Co3PdN (Pm-3m, cubic) by M06-SX => magnetic moment 1.2 μB/atom
LaIr2B2 (Fddd, orthorhombic) by DFT-r2SCAN => density 11.80 g/cm³, mean distance to the nearest neighbour 2.292 Å, lattice constant a 6.115 Å, lattice constant b 9.434 Å, lattice constant c 10.63 Å, mean distance from the Ir site to its 4 nearest neighbours 2.137 Å
BaAlGaSe4 (Ama2, orthorhombic), uniaxial [001] strain of +1.5% by DFT-r2SCAN => volume 30 Å³/atom
HfSnO4 (Cmmm, orthorhombic), P = 7.5 GPa by PET-MAD-S 1.6+D3(BJ) (machine-learned potential) => lowest optical phonon at the zone centre (negative if imaginary) 85.32 cm⁻¹, mean lattice thermal conductivity at 300 K 30.64 W/(m K), mean lattice thermal conductivity at 300 K with a single isotope of each element 31.19 W/(m K)